DFT results

wurtzite GaN, under biaxial strain of +2% in the (10-10) plane, other dimensions fixed | PBEsol | static permittivity 11.2; vs observed: unstrained GaN (wurtzite, P63mc): static permittivity 9
Nb4Au in C2/m | LDA (VWN) | density of states within about 0.2 eV of the Fermi level 0.925 states/eV per atom
ordered Ta0.625Nb0.375 in P4/mmm | HSE06 | theoretical band gap 0.00 eV
HfNb2Ni6Ga3 in Immm | SevenNet-l3i5 (machine-learned potential) | highest zone-centre vibration of the computed cell 217.3 cm⁻¹
BaPdAlSi2 in I4mm | PBEsol | density of states within about 0.2 eV of the Fermi level 0.331 states/eV per atom | shear modulus (Hill average) 46.84 GPa | Young's modulus (Hill average) 118.1 GPa | elastic constant C11 148.8 GPa | elastic constant C12 38.16 GPa | elastic constant C13 56.45 GPa
Mg2CdZnSe4 in Cm, -1.6% biaxial strain in the (001) plane | GLLB-SC | theoretical band gap 2.95 eV
MgAlB4 in P6/mmm, superlattice period 1 + 1 | LDA | resistivity times mean free path, ρλ (along c) 16.30 10⁻¹⁶ Ω m²
Sn5SSe3Te in R3m, +1.5% uniaxial deformation along [0001] | HISS | theoretical smallest direct gap 0.480 eV | energy relative to the unstrained cell 0.357 meV/atom | uniaxial stress, positive in tension 0.288 GPa
FeB-type MnB, biaxial ε∥ = -2%, (100) plane | TM | theoretical band gap 0.00 eV; vs observed: unstrained MnB (Pnma): band gap 0 eV (a metal, no gap)
ordered Sr0.5Ca0.5Cl2 in P4/mmm | rVV10 (remark: doubtful: the cell and its end members may not have kept one structure) | energy of mixing from SrCl2 and CaCl2 in the Fm-3m structure 6.928 meV/atom
BaPdGe3 in Fmm2 | HSE06 | volume 21.7 Å³/atom
In4Al3Sb6As in R3m | HSE06 | energy of formation -0.24 eV/atom
La3SnO in Pm-3m, biaxial ε∥ = -0.8%, (001) plane | PBEsol | volume 24.6 Å³/atom
Zn3IrSn8 in Pm-3m | r²SCAN+SOC | volume 23.9 Å³/atom
Zn3Se2Te in Imm2, +1.5% biaxial strain in the (001) plane | LC-ωPBE | theoretical band gap 6.58 eV
Mg3SnS4 in P4/mmm, strained +1.8% in shear between [100] and [001] | r2SCAN | lowest optical phonon at the zone centre (negative if imaginary) 68.92 cm⁻¹